Calculated properties

orthorhombic Ni2CoS6 (No. 61), temperature: 300 by DFT (r2SCAN) → four-phonon contribution to the total scattering rate of heat-carrying phonons at 300 K (BTE, r2SCAN) 6.0 %, cutoff MFP giving half of the total lattice thermal conductivity at 300 K by the BTE with the r2SCAN meta-GGA 33.5 nm